Formula; Space group; Case; Method; Remark; Surface energy [J/m²]
CsPbF3; P4mm; (110) surface; r2SCAN+rVV10; perhaps lowered by a distortion; 0.20
Ag6TeO12; R-3; (0001) surface; DFT-r2SCAN; -; 0.25